Simulation summary

Compound & Space group & Theory & Result \\
\hline
Fe3Pt & Fm-3m & DFT-r2SCAN & electronic density of states N(E_F) with SO coupling 0.52 per eV per atom; cohesive energy with SOC 4.92 eV/atom \\
gadolinium bismuth rhodium oxide Gd3BiRh4O14 & R-3m & DFT-r2SCAN & electronic density of states N(E_F) with SO coupling 0.20 per eV per atom \\
intermetallic Cu6AuAl2 & P-1 & DFT-r2SCAN & electronic density of states N(E_F) with SO coupling 0.27 per eV per atom \\
AsTe & P-1 & r²SCAN+rVV10 & electronic density of states N(E_F) with SO coupling 0.012 per eV per atom \\
intermetallic Hf4ZrRh5 & P4/mmm & DFT-r2SCAN & electronic density of states N(E_F) with SO coupling 0.78 per eV per atom; cohesive energy with SOC 6.47 eV/atom \\
copper gold germanide Cu6AuGe2 & Immm & DFT-r2SCAN & electronic density of states N(E_F) with SO coupling 0.25 per eV per atom \\
Hf2V3Ge4 & P21/c & DFT-r2SCAN & electronic density of states N(E_F) with SO coupling 0.52 per eV per atom \\
hafnium cobalt silicide Hf3Co2Si3 & Cmcm & DFT-r2SCAN & electronic density of states N(E_F) with SO coupling 0.51 per eV per atom; cohesive energy with SOC 5.98 eV/atom \\
intermetallic Mn3PdPt12 & P4/mmm & DFT-r2SCAN & electronic density of states N(E_F) with SO coupling 0.80 per eV per atom \\
intermetallic WPd2 & Immm & DFT-r2SCAN & electronic density of states N(E_F) with SO coupling 0.53 per eV per atom \\
intermetallic CaSc4Au5 & P4/mmm & DFT-r2SCAN & electronic density of states N(E_F) with SO coupling 0.55 per eV per atom \\
palladium tin boride Pd6SnB2 & C2/m & DFT-r2SCAN & electronic density of states N(E_F) with SO coupling 0.31 per eV per atom \\